Calculated properties

## K3Ba2PaO6 (space group #12)
r2SCAN results
splitting of the top two valence bands: 0.00 eV

## K2BiIO6 (space group #225)
r2SCAN results
splitting of the top two valence bands: 0.13 eV

## C6H7NO2S (space group #7)
r²SCAN+rVV10 results
splitting of the top two valence bands: 0.00 eV

## CsRbInCl3 (space group #12)
r²SCAN+rVV10 results
splitting of the top two valence bands: 1.75 eV

## C13H12BrCl2NO5 (space group #2)
r²SCAN+rVV10 results
splitting of the top two valence bands: 0.00 eV

## C19H18OS (space group #2)
r²SCAN+rVV10 results
splitting of the top two valence bands: 0.07 eV

## KTlIn2Te4 (space group I422)
r²SCAN+rVV10 results
splitting of the top two valence bands: 0.16 eV

## Lu2(SO4)3 (space group #167)
r2SCAN results
splitting of the top two valence bands: 0.00 eV